Calculated properties

[rev-vdW-DF2] Mo(C2H4)Cp2Cl adsorbed on Mo(110) (remark: some starts fell apart, so it may be short-lived): shortest bond between an Mo atom of the adsorbate and an Mo atom of the surface = 2.49 Å, d_min(C–Mo), adsorbate C to surface Mo = 2.15 Å, d_min(H–Mo), adsorbate H to surface Mo = 2.11 Å, d_min(Cl–Mo), adsorbate Cl to surface Mo = 2.60 Å, d_max(Mo-C) within the adsorbate = 2.52 Å, maximum C–C bond distance in the adsorbate = 1.52 Å